Computed values

Formula, Symmetry, Case, Theory, Remark, Result, observed
TiNb3Mo2C3, P3m1, -, LAK, -, density of states within about 0.4 eV of the Fermi level 0.475 states/eV per atom, -
(010)-oriented TiNb2N3 surface, Cmcm, thickness t = 15.3 Å, DFT (PBEsol), -, surface energy 2.42 J/m², -
ordered AlSe0.875S0.125, Cm, "Si dopant on an Al site (site 8 of 8), 1 out of 16", HSE06 hybrid DFT, -, calculated widest gap near the Fermi level 1.655 eV; calculated gap between filled and empty levels 0.000 eV, -
FeSb2, Pnnm, -, DFT (PBE), doubtful, density of states within about 0.2 eV of the Fermi level 0.447 states/eV per atom, -
TaNbCN, R3m, "P dopant on a C site, 1 out of 7", DFT-LDA, -, substitution energy 2.13 eV, -
(010)-oriented copper dialuminide surface, Cmmm, thickness t = 5.8 Å, DFT (PBEsol), -, calculated band gap 0.00 eV, "bulk CuAl2 (CuAl2 type, I4/mcm): band gap 0 eV (a metal, no gap)"
GaSe, -, "neutral Se vacancy in a sheet, 36-atom cell", DFT (PBEsol), -, height between the outermost atoms 5.079 Å; mean outward shift of the defect site's first shell of neighbours -0.280 Å; largest shift of a host atom 0.336 Å, -
ScAgGe, P31m, -, r²SCAN+D3(BJ)-ATM, -, density of states within about 0.4 eV of the Fermi level 0.206 states/eV per atom, -
Cs2Zn2B2AsP3O16, P1, -, DFT (PBE), doubtful, hole mass (harmonic mean over directions) 5.834 m_e, -
monoclinic InGaO3, -, -, r2SCAN meta-GGA, -, formation energy -1.97 eV per atom, -
CrMn2O6, Cmce, "atomically thin sheet, 1-layer-thick film", PBE+D3(BJ), -, largest spin moment on one atom 2.808 μB, -
Mg2ZnO3, Immm, "(010) surface, 8.5 Å film", DFT (PBE), -, ionization energy 5.05 eV, -
CuPt-ordered Ga2PAs, R3m, "(11-20) surface, 9.7 Å film", DFT (PBE), -, ionization energy 5.10 eV, -
K2Y2S3O, Pm, -, MACE-MPA-0 (machine-learned potential), -, volume 24.3 Å³ per atom, -
tungsten dioxide, -, atomically thin sheet, MS2, -, electron affinity 4.83 eV, -
Nb2Si3C5, Cm, -, DFT-LDA, -, density of states within about 0.4 eV of the Fermi level 0.490 states/eV per atom, -
Hf2Sn2Se3S5, Cm, "sheet, 2 layers", HSE03, doubtful, electron affinity 6.22 eV, -
InAlN2, Pna21, "(100) surface, 8.6 Å film", DFT (PBE), -, mean distance to the nearest neighbour 1.906 Å; distance between the film's outermost nuclei 6.865 Å; shortest distance between two atoms 1.774 Å, -
(100)-oriented CsRbSe surface, P4/nmm, thickness t = 8.6 Å, PW91, -, calculated band gap 1.70 eV, -
SrCaZn4P4, C2/m, "(010) surface, 4.0 Å film", HSE06@PBE, -, electron affinity 2.45 eV, -
Mo3CP2, R32, "Ta dopant on a Mo site, 16.7% Ta substitution", r²SCAN+SOC, -, density of states within about 0.4 eV of the Fermi level 0.361 states/eV per atom, -
B2NP, R3m, "(11-20) surface, 5.8 Å film", HSE06 hybrid DFT, -, electron affinity 3.78 eV, -
WMo2, I4/mmm, -, DFT (PBEsol), -, lattice constant a 3.138 Å; lattice constant c 9.423 Å, -
tetragonal YOCl, P4/nmm, "(100) surface, 9.8 Å film", MACE-MPA-0 (machine-learned potential), -, surface energy 0.71 J/m², -